Calculated properties

With RPBE//r²SCAN+rVV10, we obtain for the reaction GaI* + F* + HI(g) → GaI2* + HF(g) at a top Ga atom (originally bonded to 3 F and 2 O) on F-terminated β-Ga2O3(010) (11.6 F/nm²) (surface unit cell of 1.37 nm²) (remark: not checked against measurements; a state may be metastable; the surface is metastable, as it has a lower form) an energy change on ligand uptake of 0.65 eV. With ωB97M(2)//PBE0-D3(BJ), we obtain for the gas-phase reaction InMe(NMe2)2 → InMe(NMe2) + NMe2 (remark: not checked against measurements) a reaction enthalpy for bond cleavage at 298 K of 249.0 kJ/mol. Calculations on the gas-phase protolysis NiCp2 + HCOOH → Ni(HCOO)Cp + CpH with transition-state theory with Eckart tunneling on PW6B95-D3(BJ)//ωB97X-D3(BJ) (remark: the same calculation in ωB97M-V missed its lab check on rates) yield a log10 of the high-pressure-limit rate constant (cm³ molecule⁻¹ s⁻¹) at 100 °C of -24.0, a log10 of the high-pressure-limit rate constant (cm³ molecule⁻¹ s⁻¹) at 200 °C of -22.0, a log10 of the high-pressure-limit rate constant (cm³ molecule⁻¹ s⁻¹) at 300 °C of -20.5 and a log10 of the high-pressure-limit rate constant (cm³ molecule⁻¹ s⁻¹) at 400 °C of -19.5. With r²SCAN, we obtain for a Zn atom (bonded to 4 O; 2.29 Å from the defect) at an O vacancy (charge +2; the missing O was bonded to 1 Ga and 3 Zn; nearest metals Ga at 2.1 Å, Zn at 2.2 Å, Zn at 2.3 Å, Zn at 2.7 Å and Zn at 3.2 Å) in non-crystalline In–Ga–Zn oxide with [In]:[Ga]:[Zn] = 2:1:2 (remark: such values missed their lab check; a learned potential made the glass; includes a lasting rearrangement of the glass) a ⁶⁷Zn quadrupolar coupling constant C_Q of 15.8 MHz and a quadrupolar asymmetry parameter η_Q of 0.62. Calculations on the surface reaction Al(CH3CH(CH2)CH3)3Cl(ads) + TiCl3(ads) → Al(CH3CH(CH2)CH3)2Cl(ads) + Ti(CH3CH(CH2)CH3)Cl3(ads) on Al3Ti(110) with Al termination with harmonic transition-state theory on optB88-vdW//rev-vdW-DF2 (remark: the same calculation in rev-vdW-DF2 missed its lab check on barriers; only an estimate, as no saddle converged) yield a log10 of the site-normalized forward rate constant in s⁻¹ at unit coverages, 200 °C of 4.2, a log10 of the site-normalized forward rate constant in s⁻¹ at unit coverages, 300 °C of 5.5, a log10 of the site-normalized forward rate constant in s⁻¹ at unit coverages, 400 °C of 6.5 and a log10 of the reverse reaction rate per site in s⁻¹ at unit coverages and 300 °C of 2.9. With rev-vdW-DF2 + harmonic transition-state theory, we obtain for inward transport of atomic boron at the silicon-terminated (112) facet of MoSi2 in its tetragonal form (1.2 B atoms per nm², from the lowest-energy adsorption site to the lowest-energy subsurface site at depth ≤ 2.15 Å) (remark: not checked against measurements) a log10 of the rate coefficient in 1/s at 200 °C of 10.9, a log10 of the rate coefficient in 1/s at 300 °C of 11.2 and a log10 of the rate coefficient in 1/s at 400 °C of 11.5. With transition-state theory on RPBE with PBEsol's prefactor, we obtain for a single copper adatom on W(110) whose surface layer is a quarter Co (remark: not checked against measurements; the added element's arrangement is assumed) a rate constant k_hop(25 °C) per path, easiest direction of 1.7e+06 s⁻¹, a rate constant k_hop(100 °C) per path, easiest direction of 3e+07 s⁻¹, a rate constant k_hop(250 °C) per path, easiest direction of 7.7e+08 s⁻¹ and a rate constant k_hop(400 °C) per path, easiest direction of 4.7e+09 s⁻¹. Calculations on a full inhibitor layer of (tert-butyl)(dimethylamino)dimethylsilane (bound by SiMe2(tBu)(NMe2) + H* → SiC6H15* + C2H7N) on model SiOCH: methylated a-SiO2, 2.8 Si-CH3 nm⁻², 1.4 OH nm⁻² (lateral cell area 1.45 nm², 0.7 molecules per square nanometre) with r²SCAN+rVV10 (remark: one more molecule would fit; one patch of a glass that a learned potential made; the slab may have a lower form) yield a mean silicon-oxygen bond length to the surface of 1.65 Å, a mean Bader (QTAIM) charge of a molecule's largest adsorbed fragment of 0.87 e and a change in cell dipole moment relative to the uninhibited surface, positive with the positive end outward of 0.15 e Å. With r²SCAN, we obtain for O on N's site next to interstitial H in BN (F-43m) (in its lowest form at each charge) (remark: the pair may not be bound; not checked against measurements) a charge-state transition level (2+/0) referenced to the VBM of 1.92 eV, a dε(+2/0)/dP, referenced to the VBM of -2 meV/GPa and a pressure coefficient of the energy separation from the (+2/0) level up to the CBM of 5 meV/GPa. Calculations on an In atom (bonded to 5 O; 3.41 Å from the defect) at an O vacancy (charge 0; the missing O was bonded to 1 Ga and 3 Zn; nearest metals Zn at 1.7 Å, Zn at 1.8 Å, Ga at 1.8 Å, Zn at 2.6 Å and In at 3.4 Å) in amorphous InGaZnO4 with HSE06 on r²SCAN geometries (remark: such values missed their lab check, which had only other elements; a learned potential made the glass) yield a ¹¹⁵In quadrupole coupling C_Q (eQV_zz/h) of -112 MHz. With ωB97M-V/SMD//B3LYP-D4, we obtain for the second transition state in the aqueous cleavage of the Si-O bond of Si(OSiH3)2(NH2)-OSiH3 (a cluster model of silicon oxynitride) by OH⁻ (3 further explicit waters, etchant at 1 mol/L, associative path; at this point: Si-O breaks) a Wiberg bond index of the Si–O bond to the leaving group of 0.17, a central Si atomic charge (IAO) of 1.84 e and an IAO charge q(O) of the leaving atom of -1.03 e. With ωB97M-V//ωB97X-D3(BJ), we obtain for the gas-phase dissociation GeCl2(OEt) → GeCl(OEt) + Cl (remark: not checked against measurements) a 0 K bond dissociation energy of 1.79 eV. Calculations on the acid dissociation [Zr(OH)4(H2O)2] ⇌ [Zr(OH)5(H2O)]⁻ + H⁺ in water with ωB97M-V/SMD//B3LYP-D4 with 12 explicit outer waters plus a DLPNO-CCSD(T) correction found without them (remark: the same calculation in ωB97M-V/SMD missed its lab check; the method's mean absolute error on like measurements is 1.9 log units) yield a pKa value at 25 °C of 7.8. With r²SCAN+rVV10, we obtain for a shorted capacitor of tetragonal (P4mm) KNbO3 (001) between Ru-ended RuAl(001) electrodes (17 cation planes thick, ending in NbO2, CsCl-type RuAl strained to fit the film, abrupt single-domain model, planes counted from the interface that the polarization points away from) (remark: not checked against measurements; the electrode is strained by up to 5.8%) a polar cation–anion offset (out of plane, cation plane no. 1) of 0.02 Å, a polar cation–anion offset (out of plane, cation plane no. 2) of 0.10 Å, a polar cation–anion offset (out of plane, cation plane no. 3) of 0.11 Å, a polar cation–anion offset (out of plane, cation plane no. 4) of 0.07 Å, a polar cation–anion offset (out of plane, cation plane no. 5) of 0.11 Å and a polar cation–anion offset (out of plane, cation plane no. 6) of 0.06 Å. With scalar-relativistic r²SCAN, we obtain for an isolated system of one neutral chlorine atom and one neutral niobium atom (positive sign corresponds to δ+ on Nb, lowest electronic state obtained) a dipole moment with the atoms 0.6 Å apart of -0.64 D, a dipole moment with the atoms 0.7 Å apart of 2.31 D, a dipole moment with the atoms 0.8 Å apart of 2.35 D, a dipole moment with the atoms 0.9 Å apart of 1.20 D, a dipole moment with the atoms 1 Å apart of 0.83 D and a dipole moment with the atoms 1.1 Å apart of 0.81 D. With r²SCAN+rVV10, we obtain for a surface O atom (bonded to Hf, and to Si of the adsorbate; accepting an H bond from O; level with the adsorbate-free surface's top heavy atom) beside the adsorbed product of the step O-H* + SiMe3(NMe2) → O-SiMe3* + HNMe2 on HfO2 (amorphous, 6.7 surface OH per nm²) (θ = 0.84 nm⁻²) (remark: one small patch, and a learned potential made the glass; the product may have lower forms) a d_O-Hf of 2.02 Å, a r(O_surf–Si_ads) of 1.63 Å and a H···A distance as acceptor A in O–H···A of 2.29 Å. Calculations on the removal of one surface atom as AlO(g) on bare Al(100) following oxygen adsorption, 3.1 × 10¹⁴ cm⁻² O added (surface unit cell of 1.27 nm²) with rev-vdW-DF2//r²SCAN+rVV10 (remark: not checked against measurements; a rebuilt layer, which a real surface needn't reach; an upper bound) yield a lowest-energy removal cost among the sites examined, any ligands taken off the surface of 5.87 eV. Calculations on β1-AlCu3 ((110)-oriented single crystal, current direction [1-10], completely diffuse boundary scattering at the surfaces) with r²SCAN + a Boltzmann size-effect model (remark: not checked against measurements; its bulk resistivity comes from a calculation that missed its lab check; the phonons aren't converged; the lattice has imaginary phonons at 295 K in one or more functionals) yield a line resistivity at 295 K (5 nm CD, aspect ratio 1) of 20.2 uOhm cm, a line resistivity at 295 K (10 nm CD, aspect ratio 1) of 12.0 uOhm cm and a line resistivity at 295 K (20 nm CD, aspect ratio 1) of 7.92 uOhm cm. Calculations on GeH4 on an a-Al2O3 surface with an OH density of 7.2 nm⁻² (molecular adsorbate, areal density 0.90 nm⁻²) with RPBE-D3//r²SCAN+rVV10 (remark: not checked against measurements; one small patch, and a learned potential made the glass; the surface is metastable, as it has a lower form) yield an energy of adsorption, negative when adsorption is favorable of -0.37 eV. Calculations on Ta self-diffusion along the Σ5 (310)[001] symmetric tilt grain boundary in bcc Ta with PBEsol (remark: the same calculation in r2SCAN missed its lab check) yield an E_m^vac along [001] for Ta of 1.20 eV, an E_m^vac along [1-30] for Ta of 1.20 eV, a Ta SIA migration energy along [001] of 0.88 eV and a Ta SIA migration energy along [1-30] of 0.88 eV. Calculations on an O atom (bonded to 1 In and 2 Ga at 1.83 to 2.16 Å) in a-In-Ga-O (cation ratio In:Ga = 1:5) (defect-free quenched configuration #1) with r²SCAN with semicore states (remark: such values missed their lab check; a learned potential made the glass) yield a ¹⁷O NMR quadrupolar coupling parameter C_Q of 4.61 MHz. Calculations on the transition state of the gas-phase ligand exchange Ni(CH2CHCH2)Cp + AlI3 → NiCpI + Al(CH2CHCH2)I2 (step 1 of 2 along the singlet reaction coordinate) with ωB97X-D3(BJ) (remark: spin-contaminated) yield an absolute value of the imaginary frequency of 97 cm^-1, an additional inter-reactant Ni–Al bond distance of 2.80 Å, a Mayer bond index of the additional Ni–Al bond joining the two reactants of 0.17, a total Hirshfeld charge of the reactant 1 fragment of 0.32 e and a magnitude of the net spin population on the first reactant's atoms of 0.00. With r²SCAN + SOC, we obtain for orthorhombic Os3ScB4 (Cmcm, No. 63) (r2SCAN-relaxed structure, a < c < b) a ρλ along the a axis at constant λ of 20.0 ×10⁻¹⁶ Ω m², a resistivity–mean free path product for transport along b, constant-λ approximation of 369 ×10⁻¹⁶ Ω m², a product of bulk resistivity and electron mean free path for current along c, with constant mean free path of 16.9 ×10⁻¹⁶ Ω m² and a resistivity times electron mean free path (same λ for all states, from the directional mean of the conductivity) of 26.8 ×10⁻¹⁶ Ω m². Calculations on the reaction [C4H9S]* + CoCp(CO)2 → [C4H9S]Co(C5H5)(CO)* + CO (CoCp(CO)2 = dicarbonyl(cyclopentadienyl)cobalt) at a full inhibitor layer of butanethiol (bound by BuSH → C4H9S* + ½ H2; 5.7 per nm²), less one molecule per cell, on Ru(0001) (clean surface) (1.57 nm² surface unit cell) with r²SCAN+rVV10 (remark: not checked against measurements; a spectator ligand has slipped on or left its metal; other bonds change too) yield a reaction energy from the separated reactants to the separated products of 0.35 eV. With transition-state theory on r²SCAN+rVV10, we obtain for the reaction [C4H9O3P]H* + MoF6 → [C4H9O3P]MoF5* + HF at a full inhibitor layer of butylphosphonic acid (bound by BuPO3H2 → PC4H10O3* + ½ H2; 5.6 per nm²), less one molecule per cell, on clean TiN(100) surface (A = 1.78 nm², P = 10 Pa) (remark: not checked against measurements; from a constrained structure, not a true saddle; the top may be a constrained point on the way into the layer; with estimated vibrations) a log10 of the reaction probability per impingement at T = 400 °C of 0.0. With r²SCAN+rVV10, we obtain for one Al atom on free-standing monolayer h-BN with a single B vacancy, at 4% biaxial tension (where it lands, in a periodic sheet of 71 atoms) a HOMO level, with the atom-side vacuum level as zero of -6.12 eV and a bottom empty electronic level, measured from the vacuum level on the side where the atom sits of -1.10 eV. With PBEsol, we obtain for Ca and Si co-doped wurtzite AlN (8.33% and 8.33% of cation sites, respectively) ((0001) growth plane, +3% biaxial strain, disorder represented by a single quasi-random Al40Ca4Si4N48 supercell) (remark: the same calculation in r2SCAN+rVV10 missed its lab check) a high-frequency relative permittivity ε_∞ perpendicular to c of 4.83 and a high-frequency dielectric constant parallel to the c axis of 4.99. With r²SCAN+rVV10, we obtain for an unsupported 4-cation-layer (011) slab cleaved from ferroelectric o-ZrO2 (Pca21) (polar axis along c, 3 H2O adsorbed on each surface and 1 H⁺ transferred from the positive to the negative surface per 38 Å² cell) (remark: not checked against measurements) a Δd_1,2/d_bulk (cation layers counted from the positive-polarization face) of -10.6 %, a Δd_2,3/d_bulk (cation layers counted from the positive-polarization face) of 5.4 % and a Δd_3,4/d_bulk (cation layers counted from the positive-polarization face) of -5.5 %. Calculations on off-center H on Si's site in NbSi2 (P6222) with r²SCAN (remark: not checked against measurements) yield a defect formation energy relative to the lowest-energy H site at the Nb-rich limit where a native defect becomes spontaneous of 0.35 eV, a defect formation energy relative to the lowest-energy H site at the Si-rich limit where a native defect becomes spontaneous of 2.96 eV and a formation energy above that of the most favorable H site, for chemical potentials at the middle of their allowed range of 1.49 eV. With r²SCAN, we obtain for a Cu vacancy defect in monoclinic AlCu (C2/m, No. 12) (Wyckoff multiplicity 2, site symmetry 2/m, β = 125°) a point-defect relaxation volume from a 100-site supercell calculation of -4.8 Å^3. With r²SCAN+rVV10, we obtain for Ga(CH3)3/MgO(100) (clean surface) (molecular adsorbate, areal density 0.71 nm⁻²) (remark: not checked against measurements) an energy of adsorption, negative when adsorption is favorable of -1.41 eV. Calculations on a freestanding (100)-oriented rutile TiO2 (P42/mnm) film 10 cation layers thick (no adsorbates) with r²SCAN+rVV10 (remark: this method missed its lab check) yield a (d_7,8 − d_bulk)/d_bulk for cation planes numbered from the face with higher E_vac of -0.7 %, a (d_8,9 − d_bulk)/d_bulk for cation planes numbered from the face with higher E_vac of 1.8 % and a (d_9,10 − d_bulk)/d_bulk for cation planes numbered from the face with higher E_vac of -2.3 %.